* polar o-phase (Pca21) ZrO2 (001) film with 6 layers of metal ions and vacuum on both sides, polar c axis, 2 O replaced by 2 F apiece on each surface per 27 Å² cell, faces labeled by the as-cut polarization: HSE06 on r2SCAN+rVV10 geometries (remark: not checked against measurements) energy of the parent bulk crystal relative to the bulk monoclinic (P21/c) phase 62.7 meV per cation
* a free-standing (111) film of 5 cation layers cut from polar orthorhombic (Pca21) HfO2, polar axis c, with 4 HF taken up on each face per 45 Å² cell: one-shot HSE06 on r2SCAN+rVV10 orbitals and geometries (remark: not checked against measurements) energy of the parent bulk crystal relative to the bulk monoclinic (P21/c) phase 71.9 meV per cation
* substrate-free Hf0.5Zr0.5O2 film 4 cation layers thick, cut parallel to the (111) plane of the non-polar Pbcn crystal, orientation given in the axes of a 4.9 × 5.7 × 5.2 Å cell, Hf planes alternating with Zr planes, both faces clean: r2SCAN+rVV10 (remark: not checked against measurements) energy of the parent bulk crystal relative to the bulk monoclinic (P21/c) phase 131.9 meV per cation